Computed values

ZnxCd1−xSe (x = 0.5)/Zn0.125Cd0.5Mg0.375S0.8125Se0.1875 heterostructure on InP(001) by HSE06 + spin-orbit coupling => Ec(Zn0.125Cd0.5Mg0.375S0.8125Se0.1875) - Ec(Zn0.5Cd0.5Se) 0.263 eV, Ev(Zn0.5Cd0.5Se) - Ev(Zn0.125Cd0.5Mg0.375S0.8125Se0.1875) 0.631 eV, calculated Eg(Zn0.5Cd0.5Se) 1.75 eV, calculated Eg(Zn0.125Cd0.5Mg0.375S0.8125Se0.1875) 2.64 eV
KNbO3/LaScO3 heterostructure on KTaO3(001) by a dielectric-dependent hybrid + spin-orbit coupling (remark: this method failed a lab check: barrier for electrons) => Ec(LaScO3) - Ec(KNbO3) 3.24 eV
BaTiO3/KxNa1−xNbO3 (x = 0.5) heterostructure on KSbO3(001) by a dielectric-dependent hybrid + spin-orbit coupling (remark: this method failed a lab check: barrier for electrons) => Ec(K0.5Na0.5NbO3) - Ec(BaTiO3) -0.405 eV
Zn0.375Mg0.625S0.75Se0.25/Zn0.8125Mg0.1875S0.625Se0.125Te0.25 on GaAs(001) by HSE06 + spin-orbit coupling => Ec(Zn0.8125Mg0.1875S0.625Se0.125Te0.25) - Ec(Zn0.375Mg0.625S0.75Se0.25) -0.193 eV, Ev(Zn0.375Mg0.625S0.75Se0.25) - Ev(Zn0.8125Mg0.1875S0.625Se0.125Te0.25) -1.01 eV, calculated Eg(Zn0.375Mg0.625S0.75Se0.25) 3.52 eV, calculated Eg(Zn0.8125Mg0.1875S0.625Se0.125Te0.25) 2.32 eV
InxGa1−xSb (x = 0.6875)/InxAl1−xSb (x = 0.5) heterostructure on In0.375Al0.625Sb(001) by HSE06 + spin-orbit coupling => Ec(In0.5Al0.5Sb) - Ec(In0.6875Ga0.3125Sb) 0.622 eV, Ev(In0.6875Ga0.3125Sb) - Ev(In0.5Al0.5Sb) 0.271 eV, calculated Eg(In0.6875Ga0.3125Sb) 0.136 eV, calculated Eg(In0.5Al0.5Sb) 1.03 eV
InxGa1−xP (x = 0.5)/AlAs heterostructure on In0.125Ga0.875As(001) by HSE06 + spin-orbit coupling => Ec(AlAs) - Ec(In0.5Ga0.5P) -0.00445 eV, Ev(In0.5Ga0.5P) - Ev(AlAs) 0.101 eV, calculated Eg(In0.5Ga0.5P) 1.84 eV, calculated Eg(AlAs) 1.93 eV
In0.6875Al0.3125As0.75P0.25/In0.375Al0.25Ga0.375As heterostructure on InP(001) by HSE06 + spin-orbit coupling => Ec(In0.375Al0.25Ga0.375As) - Ec(In0.6875Al0.3125As0.75P0.25) -0.101 eV, Ev(In0.6875Al0.3125As0.75P0.25) - Ev(In0.375Al0.25Ga0.375As) -0.138 eV, calculated Eg(In0.6875Al0.3125As0.75P0.25) 1.24 eV, calculated Eg(In0.375Al0.25Ga0.375As) 0.997 eV
GaSb/In0.25Ga0.75As0.5625Sb0.4375 heterostructure on GaSb(001) by HSE06 + spin-orbit coupling => Ec(In0.25Ga0.75As0.5625Sb0.4375) - Ec(GaSb) -0.551 eV, Ev(GaSb) - Ev(In0.25Ga0.75As0.5625Sb0.4375) 0.153 eV, calculated Eg(GaSb) 0.589 eV, calculated Eg(In0.25Ga0.75As0.5625Sb0.4375) 0.192 eV
HgxMg1−xS (x = 0.125)/GaAs0.1875P0.4375Sb0.375 heterostructure on GaAs(110) by HSE06 + spin-orbit coupling (remark: this method failed a lab check: barrier for electrons) => Ec(GaAs0.1875P0.4375Sb0.375) - Ec(Hg0.125Mg0.875S) 0.202 eV
InxGa1−xAs (x = 0.1875)/In0.125Al0.6875Ga0.1875As heterostructure on Al0.875Ga0.125As(001) by HSE06 + spin-orbit coupling => Ec(In0.125Al0.6875Ga0.1875As) - Ec(In0.1875Ga0.8125As) 0.461 eV, Ev(In0.1875Ga0.8125As) - Ev(In0.125Al0.6875Ga0.1875As) 0.403 eV, calculated Eg(In0.1875Ga0.8125As) 1.03 eV, calculated Eg(In0.125Al0.6875Ga0.1875As) 1.89 eV
Si/Ge1−xSnx (x = 0.03125) heterostructure on Si0.25Ge0.75(001) by HSE06 + spin-orbit coupling => Ec(Ge0.96875Sn0.03125) - Ec(Si) 0.687 eV, Ev(Si) - Ev(Ge0.96875Sn0.03125) -0.723 eV, calculated Eg(Si) 0.627 eV, calculated Eg(Ge0.96875Sn0.03125) 0.591 eV
Si0.03125Ge0.96875/Si0.3125Ge0.59375Sn0.09375 on Si0.03125Ge0.96875(001) by HSE06 + spin-orbit coupling => Ec(Si0.3125Ge0.59375Sn0.09375) - Ec(Si0.03125Ge0.96875) 0.0183 eV, Ev(Si0.03125Ge0.96875) - Ev(Si0.3125Ge0.59375Sn0.09375) 0.0769 eV, calculated Eg(Si0.03125Ge0.96875) 0.746 eV, calculated Eg(Si0.3125Ge0.59375Sn0.09375) 0.841 eV